[transition-state theory on rev-vdW-DF2//r2SCAN+rVV10] otherwise H-terminated Si(001)-(2×1), reaction SiCl4(g) → SiCl3* + Cl* (dissociative adsorption) at neighbouring atoms of two dimers in one row (bare Si and bare Si), 2.36 nm² cell (remark: r2SCAN+rVV10 missed its lab check on barriers): log10 of the reaction rate per free site in s⁻¹ from the gas at 1 Torr and 400 °C = 2.5, log10 of the reaction rate per free site in s⁻¹ from the gas at 1 Torr and 600 °C = 2.5, log10 of the reaction rate per free site in s⁻¹ from the gas at 1 Torr and 800 °C = 2.5, log10 of the reaction rate per free site in s⁻¹ from the gas at 1 Torr and 1000 °C = 2.6, log10 k_ads→TS (k in s⁻¹) at 400 °C = 10.7, log10 k_ads→TS (k in s⁻¹) at 600 °C = 11.1
[transition-state theory on r2SCAN+rVV10] hydroxylated α-cristobalite SiO2(101) with 4.9 single silanols per nm², reaction O-Cu(hfac)* + H2 → O-CuH* + Hhfac (co-reactant's ligand exchange; following O-H* + Cu(hfac)2 → O-Cu(hfac)* + Hhfac; the grafted Cu is bonded to one O of the surface), 1.63 nm² cell (remark: this method missed its lab check on barriers; the products lie above the transition state): log10 of the reaction rate per free site in s⁻¹ from the gas at 1 Torr and 100 °C = -8.5, log10 of the reaction rate per free site in s⁻¹ from the gas at 1 Torr and 200 °C = -5.9, log10 of the reaction rate per free site in s⁻¹ from the gas at 1 Torr and 300 °C = -4.2, log10 of the reaction rate per free site in s⁻¹ from the gas at 1 Torr and 400 °C = -3.0, log10 k_ads→TS (k in s⁻¹) at 100 °C = -3.3, log10 k_ads→TS (k in s⁻¹) at 200 °C = -0.3
[transition-state theory on HSE06-D3(BJ)//r2SCAN+rVV10] 4H-SiC(0001), with one H on each top Si atom, etch step (*C)3Si• + HF(g) → (*C)3SiF + H(g) (the dangling bond taking F from HF), 0.98 nm² cell (remark: this method missed its lab check on barriers; a lower path may exist; on the hexagonally stacked one of this polytype's two terraces; semilocal DFT tends to lower or remove radicals' barriers): log10 of the reaction rate per free site in s⁻¹ from the gas phase at 1 Torr and 25 °C = -9.2, log10 of the reaction rate per free site in s⁻¹ from the gas phase at 1 Torr and 250 °C = -3.8, log10 of the reaction rate per free site in s⁻¹ from the gas phase at 1 Torr and 600 °C = -0.7, log10 of the elementary-step rate constant in s⁻¹ from the adsorbed state at T = 25 °C = -3.6, log10 of the elementary-step rate constant in s⁻¹ from the adsorbed state at T = 250 °C = 3.0
[transition-state theory on HSE06-D3(BJ)//r2SCAN+rVV10] amorphous Si3N4 surface bearing 4.3 fluorine atoms and 4.3 NH groups per square nanometer, etch step (*N)SiF3 + CF4(g) → *N(CF3) + SiF4(g) (CF4 breaking the last Si-N back bond; once the site has reacted with 2 HF), at the Si that starts bonded to F at 1.57, F at 1.58, F at 1.58 and N at 1.67 Å, whose 1.67 Å bond breaks, 1.16 nm² cell (remark: r2SCAN+rVV10 missed its lab check on barriers; a structure isn't fully relaxed; its edge-sharing tetrahedra may be unusually reactive; its electronic state is in doubt; one patch of a glass that a learned potential made; one site of one small amorphous model; the surface is metastable, as it has a lower form): log10 of the reaction rate per free site in s⁻¹ from the gas phase at 1 Torr and 25 °C = -62.7, log10 of the reaction rate per free site in s⁻¹ from the gas phase at 1 Torr and 250 °C = -35.0, log10 of the reaction rate per free site in s⁻¹ from the gas phase at 1 Torr and 600 °C = -20.1, log10 of the elementary-step rate constant in s⁻¹ from the adsorbed state at T = 25 °C = -56.6, log10 of the elementary-step rate constant in s⁻¹ from the adsorbed state at T = 250 °C = -27.5, log10 of the elementary-step rate constant in s⁻¹ from the adsorbed state at T = 600 °C = -12.0
[transition-state theory on HSE06-D3(BJ)//r2SCAN+rVV10] unpassivated GaAs(110) surface, reaction H2S → SH* + H* (dissociative adsorption), 1.35 nm² cell (remark: r2SCAN+rVV10 missed its lab check on barriers): log10 of the reaction rate per free site in s⁻¹ from the gas at 1 Torr and 200 °C = 1.2, log10 of the reaction rate per free site in s⁻¹ from the gas at 1 Torr and 300 °C = 1.4, log10 of the reaction rate per free site in s⁻¹ from the gas at 1 Torr and 400 °C = 1.5, log10 k_ads→TS (k in s⁻¹) at 100 °C = -0.3, log10 k_ads→TS (k in s⁻¹) at 200 °C = 2.5, log10 k_ads→TS (k in s⁻¹) at 300 °C = 4.3